Calculated properties

compound	space group	theory	rise of pressure for each kelvin at fixed volume and 300 K by PBEsol [MPa/K]
ScZr3As4	P4/mmm	GGA-PBEsol	3.41